{"compound": "Al2MgO4", "space_group": "No. 160", "system": "-3.6% [11-20] uniaxial strain", "method": "r2SCAN meta-GGA", "theoretical band gap [eV]": 5.58}
{"compound": "ordered In0.2Al0.8As0.2P0.2Sb0.6", "space_group": "No. 1", "system": "P1 ordered phase, 80% dissimilar pairs", "method": "r2SCAN meta-GGA", "V/N [Å^3/atom]": 27.0}